YCo2Cu in R-3m, double counting: fixed, bands: r2scan, kelvin: 600
functional: r2SCAN+DMFT at 600 K with a fixed double counting, paramagnetic
paramagnet's gap by DMFT: 0.0 eV
paramagnet's largest lasting local moment along one axis by DMFT: 0.49 μB
largest instantaneous local moment along one axis by DMFT: 1.45 μB

CoGe2 in Cmce, double counting: fixed, bands: pbesol, kelvin: 600
functional: PBEsol+DMFT at 600 K with a fixed double counting, paramagnetic
paramagnet's gap by DMFT: 0.0 eV
mass enhancement by DMFT: 1.20
electronic heat capacity coefficient γ by DMFT, per formula unit: 3.3 mJ/(mol K²)
paramagnet's largest lasting local moment along one axis by DMFT: 0.10 μB
largest instantaneous local moment along one axis by DMFT: 1.35 μB
experiment: CoGe2 (phase not stated): band gap = 0 eV (metallic, no gap)

orthorhombic Mn2AlSn3Si3 (manganese aluminum tin silicide) in Cmmm
functional: PBEsol+DMFT at 600 K with a fixed double counting, paramagnetic
paramagnet's gap by DMFT: 0.0 eV
mass enhancement by DMFT: 1.31
electronic heat capacity coefficient γ by DMFT, per formula unit: 12.1 mJ/(mol K²)
largest instantaneous local moment along one axis by DMFT: 1.78 μB
lasting local moment by DMFT: 0.48 μB

trigonal Nb4Mn6CoSi (niobium manganese cobalt silicide) in P-3m1, double counting: fixed, bands: pbesol, kelvin: 600
functional: PBEsol+DMFT at 600 K with a fixed double counting, paramagnetic
paramagnet's gap by DMFT: 0.0 eV
mass enhancement by DMFT: 1.48
electronic heat capacity coefficient γ by DMFT, per formula unit: 50.8 mJ/(mol K²)
paramagnet's largest lasting local moment along one axis by DMFT: 0.56 μB
largest instantaneous local moment along one axis by DMFT: 2.07 μB

LiMg2Ti4VN8 in P-4m2, double counting: following, bands: pbesol, kelvin: 600
functional: PBEsol+DMFT at 600 K, paramagnetic
paramagnet's gap by DMFT: 0.0 eV
mass enhancement by DMFT: 1.73
electronic heat capacity coefficient γ by DMFT, per formula unit: 19.9 mJ/(mol K²)
paramagnet's largest lasting local moment along one axis by DMFT: 0.80 μB
largest instantaneous local moment along one axis by DMFT: 1.84 μB

tetragonal GdTi4Fe5 intermetallic in P4/m, double counting: fixed, bands: r2scan, kelvin: 600
functional: r2SCAN+DMFT at 600 K with a fixed double counting, paramagnetic
paramagnet's gap by DMFT: 0.0 eV
mass enhancement by DMFT: 1.20
electronic heat capacity coefficient γ by DMFT, per formula unit: 7.5 mJ/(mol K²)
paramagnet's largest lasting local moment along one axis by DMFT: 0.10 μB
largest instantaneous local moment along one axis by DMFT: 1.63 μB

cubic TiFeIrSi (titanium iron iridium silicide) in F-43m, double counting: fixed, bands: r2scan, kelvin: 600
functional: r2SCAN+DMFT at 600 K with a fixed double counting, paramagnetic
paramagnet's gap by DMFT: 0.0 eV
paramagnet's largest lasting local moment along one axis by DMFT: 1.11 μB
largest instantaneous local moment along one axis by DMFT: 1.84 μB

tetragonal ZrFe2Si2 (zirconium iron silicide) in I4/mmm, double counting: fixed, bands: r2scan, kelvin: 600
functional: r2SCAN+DMFT at 600 K with a fixed double counting, paramagnetic
paramagnet's gap by DMFT: 0.0 eV
mass enhancement by DMFT: 1.30
electronic heat capacity coefficient γ by DMFT, per formula unit: 8.5 mJ/(mol K²)
paramagnet's largest lasting local moment along one axis by DMFT: 0.19 μB
largest instantaneous local moment along one axis by DMFT: 1.62 μB

trigonal ZrTi3Cr2Mn6 intermetallic in P3m1, double counting: fixed, bands: pbesol, kelvin: 600
functional: PBEsol+DMFT at 600 K with a fixed double counting, paramagnetic
paramagnet's gap by DMFT: 0.0 eV
mass enhancement by DMFT: 1.83
electronic heat capacity coefficient γ by DMFT, per formula unit: 78.6 mJ/(mol K²)
paramagnet's largest lasting local moment along one axis by DMFT: 0.99 μB
largest instantaneous local moment along one axis by DMFT: 2.34 μB

tetragonal VCr3Al2 intermetallic in P4mm, double counting: fixed, bands: r2scan, kelvin: 600
functional: r2SCAN+DMFT at 600 K with a fixed double counting, paramagnetic
paramagnet's gap by DMFT: 0.0 eV
mass enhancement by DMFT: 1.40
electronic heat capacity coefficient γ by DMFT, per formula unit: 21.0 mJ/(mol K²)
paramagnet's largest lasting local moment along one axis by DMFT: 0.40 μB
largest instantaneous local moment along one axis by DMFT: 2.03 μB

VPd2 in Immm, double counting: fixed, bands: pbesol, kelvin: 600
functional: PBEsol+DMFT at 600 K with a fixed double counting, paramagnetic
paramagnet's gap by DMFT: 0.0 eV
mass enhancement by DMFT: 1.50
electronic heat capacity coefficient γ by DMFT, per formula unit: 8.9 mJ/(mol K²)
paramagnet's largest lasting local moment along one axis by DMFT: 0.70 μB
largest instantaneous local moment along one axis by DMFT: 2.10 μB

triclinic Ag4Cu5O10 (silver copper oxide) in P-1, double counting: fixed, bands: r2scan, kelvin: 600
functional: r2SCAN+DMFT at 600 K with a fixed double counting, paramagnetic
paramagnet's gap by DMFT: 0.0 eV
mass enhancement by DMFT: 1.18
electronic heat capacity coefficient γ by DMFT, per formula unit: 16.4 mJ/(mol K²)
paramagnet's largest lasting local moment along one axis by DMFT: 0.12 μB
largest instantaneous local moment along one axis by DMFT: 0.84 μB

rhombohedral ZrTi2Mn3 intermetallic in R3m, double counting: fixed, bands: pbesol, kelvin: 600
functional: PBEsol+DMFT at 600 K with a fixed double counting, paramagnetic
paramagnet's gap by DMFT: 0.0 eV
mass enhancement by DMFT: 2.22
electronic heat capacity coefficient γ by DMFT, per formula unit: 43.8 mJ/(mol K²)
paramagnet's largest lasting local moment along one axis by DMFT: 1.24 μB
largest instantaneous local moment along one axis by DMFT: 2.48 μB

orthorhombic FeB (iron boride) in Cmcm, double counting: fixed, bands: r2scan, kelvin: 600
functional: r2SCAN+DMFT at 600 K with a fixed double counting, paramagnetic
paramagnet's gap by DMFT: 0.0 eV
paramagnet's largest lasting local moment along one axis by DMFT: 0.89 μB
largest instantaneous local moment along one axis by DMFT: 1.88 μB
experiment: FeB (Pnma): band gap = 0 eV (a metal, no gap)

MnCoAl2 in I4/mmm, double counting: fixed, kelvin: 600
functional: r2SCAN+DMFT at 600 K with a fixed double counting, paramagnetic
paramagnet's gap by DMFT: 0.0 eV
largest instantaneous local moment along one axis by DMFT: 2.33 μB

monoclinic CoPd11Si4 (cobalt palladium silicide) in Pm, double counting: fixed, bands: pbesol, kelvin: 600
functional: PBEsol+DMFT at 600 K with a fixed double counting, paramagnetic
paramagnet's gap by DMFT: 0.0 eV
mass enhancement by DMFT: 2.21
electronic heat capacity coefficient γ by DMFT, per formula unit: 34.3 mJ/(mol K²)
paramagnet's largest lasting local moment along one axis by DMFT: 1.12 μB
largest instantaneous local moment along one axis by DMFT: 1.65 μB

CrS2 in I-42d, double counting: fixed, bands: r2scan, kelvin: 600
functional: r2SCAN+DMFT at 600 K with a fixed double counting, paramagnetic
paramagnet's gap by DMFT: 0.0 eV
lasting local moment by DMFT: 1.46 μB
instantaneous local moment by DMFT: 2.33 μB

ZrMnFe in Amm2, double counting: fixed, kelvin: 600
functional: PBEsol+DMFT at 600 K with a fixed double counting, paramagnetic
paramagnet's gap by DMFT: 0.0 eV
mass enhancement by DMFT: 2.60
electronic heat capacity coefficient γ by DMFT, per formula unit: 43.1 mJ/(mol K²)
lasting local moment by DMFT: 1.90 μB
instantaneous local moment by DMFT: 2.71 μB

orthorhombic ordered Li2BaFeAlAs2.5P0.5 in Pmm2, double counting: fixed, bands: r2scan, kelvin: 600
functional: r2SCAN+DMFT at 600 K with a fixed double counting, paramagnetic
paramagnet's gap by DMFT: 0.0 eV
paramagnet's largest lasting local moment along one axis by DMFT: 0.80 μB
largest instantaneous local moment along one axis by DMFT: 2.02 μB

Ho3Ru3InGa8 in Pm-3m
functional: PBEsol+DMFT at 600 K with a fixed double counting, paramagnetic
remark: 4f levels left out; 4f moments left out
paramagnet's gap by DMFT: 0.0 eV
mass enhancement by DMFT: 1.10
electronic heat capacity coefficient γ by DMFT, per formula unit: 14.7 mJ/(mol K²)
instantaneous local moment by DMFT: 1.47 μB
lasting local moment by DMFT: 0.10 μB

rhombohedral V2Cr2C3 (vanadium chromium carbide) in R-3m, double counting: fixed, bands: r2scan, kelvin: 600
functional: r2SCAN+DMFT at 600 K with a fixed double counting, paramagnetic
paramagnet's gap by DMFT: 0.0 eV
mass enhancement by DMFT: 1.31
electronic heat capacity coefficient γ by DMFT, per formula unit: 11.9 mJ/(mol K²)
paramagnet's largest lasting local moment along one axis by DMFT: 0.32 μB
largest instantaneous local moment along one axis by DMFT: 1.97 μB

trigonal Li2YFe3Te6 (lithium yttrium iron telluride) in P-31m, double counting: fixed, bands: pbesol, kelvin: 600
functional: PBEsol+DMFT at 600 K with a fixed double counting, paramagnetic
paramagnet's gap by DMFT: 0.0 eV
paramagnet's largest lasting local moment along one axis by DMFT: 3.00 μB
largest instantaneous local moment along one axis by DMFT: 3.11 μB

orthorhombic V4MnFe2 intermetallic in Cmmm, double counting: fixed, bands: r2scan, kelvin: 600
functional: r2SCAN+DMFT at 600 K with a fixed double counting, paramagnetic
paramagnet's gap by DMFT: 0.0 eV
paramagnet's largest lasting local moment along one axis by DMFT: 0.85 μB
largest instantaneous local moment along one axis by DMFT: 1.90 μB

rhombohedral Ti3Mn2N (titanium manganese nitride) in R32, double counting: fixed, bands: r2scan, kelvin: 600
functional: r2SCAN+DMFT at 600 K with a fixed double counting, paramagnetic
paramagnet's gap by DMFT: 0.0 eV
mass enhancement by DMFT: 1.43
electronic heat capacity coefficient γ by DMFT, per formula unit: 19.2 mJ/(mol K²)
paramagnet's largest lasting local moment along one axis by DMFT: 0.53 μB
largest instantaneous local moment along one axis by DMFT: 2.24 μB